First-principles data

Sc₄Ru₃Ga in R3̄m, rhombohedral, neutral Ru on the Sc site (RuSc) (next to 1 Ga, 7 Ru and 6 Sc), 32-atom cell, from the pure elements by DFT (PBEsol) -> energy of formation 2.14 eV